Calculated properties

SnPb4S3Se2 [Cm, monoclinic] by r²SCAN (remark: doubtful) → CBM effective mass 0.22 m_e
LaSr2SbO6 [P21/c, monoclinic], point defect V_Sb (q = 0), periodic cell with 40 atoms by r²SCAN → net spin magnetic moment per cell 5 μB, largest local magnetic moment (spin contribution) 0.759 μB